Computed values

Calculations on Mo(110) with adsorbed SF6 and no other surface species or termination layer (molecular adsorption, coverage 0.89 nm⁻²) with r2SCAN+rVV10 (remark: at best metastable, as a reacted form is lower in r2SCAN+rVV10) yield an adsorbate net charge from Bader analysis of -0.09 e and a ΔWF on adsorption of -0.19 eV.
Calculations on adsorbed C atom on CN-precovered Ru(0001), CN precoverage 3.9 × 10¹⁴ cm⁻² (cell cross-section 1.02 nm^2) with rev-vdW-DF2 yield a q_ads (Bader) of -0.56 e, an adsorption-induced work function shift Δφ of 0.11 eV and an upper end of the adsorbate's harmonic vibrational spectrum of 615 cm-1.